DFT results

compound & symmetry & functional & remark & σ/τ (undoped, best-conducting axis, 300 K) [×10¹⁸ per Ω m s] & σ/τ (undoped, best-conducting axis, 600 K) [×10¹⁸ per Ω m s] & σ/τ (undoped, best-conducting axis, 900 K) [×10¹⁸ per Ω m s] & intrinsic conductivity per relaxation time σ/τ at 300 K along the second most conductive axis [×10¹⁸ per Ω m s] & intrinsic conductivity per relaxation time σ/τ at 600 K along the second most conductive axis [×10¹⁸ per Ω m s] & intrinsic conductivity per relaxation time σ/τ at 900 K along the second most conductive axis [×10¹⁸ per Ω m s] \\
\hline
Se4Te3 & C2/m & r²SCAN + spin-orbit coupling & The undoped crystal's own electrons and holes change the coefficient by 10 μV/K or more up to 10²¹ per cm³ at 300 K, up to 10²¹ at 600 K and up to 10²¹ at 900 K, and the second set's often at heavier doping and lower temperature too. Those values, of which some even have their sign reversed, hang on the overlap, and on giving electrons and holes the same relaxation time. r2SCAN can close a real gap. HSE06 gives these bands no gap & 140 & 130 & 130 & 78 & 76 & 73 \\